LDA run on Ca3AsP2 (space group P-62m, hexagonal), neutral N(i), 36-atom cell, from the pure elements (remark: doubtful: it includes the strain energy of another functional's geometry) finished: formation energy = -0.34 eV
HSE06 run on Nb4WC2N3 (space group P-6m2), neutral W vacancy, 40-atom cell, from the pure elements (remark: doubtful: it includes the strain energy of another functional's geometry) finished: formation energy = 4.12 eV
PBEsol run on calcium platinum nickel germanide Ca2Pt3NiGe4 (space group P-4m2, tetragonal), neutral Ni(Pt) (5-fold site), 30-atom cell, from the pure elements finished: formation energy = 0.54 eV
r2SCAN+rVV10 run on indium aluminum arsenide In3Al2As5 (space group C2/m, monoclinic), neutral Vac(Al), 30-atom cell, from the pure elements finished: formation energy = 1.96 eV
MACE-MPA-0 (machine-learned potential) run on stannous bromide (space group Pnma, orthorhombic), neutral Vac(Br) (2-fold site), 24-atom cell, Sn-rich (remark: doubtful: it includes the strain energy of another functional's geometry) finished: formation energy = 0.89 eV
optB86b-vdW run on Pt5SiBi (space group P4/mmm, tetragonal), neutral Pt(Bi), 28-atom cell, from the pure elements (remark: doubtful: it includes the strain energy of another functional's geometry) finished: formation energy = 0.12 eV
PBEsol run on NbSi4C5 (space group P3m1, trigonal), neutral Vac(C) (site 5 of 5), 70-atom cell, from the pure elements finished: formation energy = 3.73 eV
HSE06 run on Ti-Pd-Sn compound TiPd14Sn (space group P4/mmm, tetragonal), neutral Vac(Pd) (site 2 of 5), 32-atom cell, from the pure elements (remark: doubtful: it includes the strain energy of another functional's geometry) finished: formation energy = 1.34 eV
PBEsol run on Ta-Rh compound Ta2Rh3 (space group Fdd2, orthorhombic), neutral O(i), 30-atom cell, Rh-rich finished: formation energy = -1.53 eV
PET-OMAD-S (machine-learned potential) run on Ba-Pd-Bi compound Ba5Pd2Bi (space group Fmmm, orthorhombic), neutral Vac(Ba) (14-fold site), 32-atom cell, from the pure elements finished: formation energy = 0.28 eV
LAK run on Si7Ge4Sn3 (space group Cm), neutral Sn vacancy (next to 3 Si and 1 Sn), 42-atom cell, from the pure elements (remark: doubtful: it includes the strain energy of another functional's geometry) finished: formation energy = 2.67 eV
MACE-MPA-0 (machine-learned potential) run on Ba-Zn-Ga-Al compound BaZnGa2Al (space group I-4m2, tetragonal), neutral O(i), 25-atom cell, from the pure elements finished: formation energy = -3.41 eV
OFR2 run on Sr-Mg-Al compound SrMg6Al2 (space group P4/mmm, tetragonal), neutral B(i), 72-atom cell, from the pure elements (remark: doubtful: it includes the strain energy of another functional's geometry) finished: formation energy = 0.96 eV
r2SCAN run on Pb7S3Se3Te (space group P1, triclinic), neutral Te(i), 28-atom cell, from the pure elements finished: formation energy = 2.23 eV
LDA run on lanthanum cobalt iridium germanide LaCoIrGe2 (space group I-4m2, tetragonal), neutral Ge(i), 25-atom cell, from the pure elements (remark: doubtful: it includes the strain energy of another functional's geometry) finished: formation energy = 2.06 eV
optPBE-vdW run on Mg-Sc-Pt compound MgSc2Pt2 (space group P4/mbm, tetragonal), neutral Vac(Pt), 30-atom cell, from the pure elements (remark: doubtful: it includes the strain energy of another functional's geometry) finished: formation energy = 2.45 eV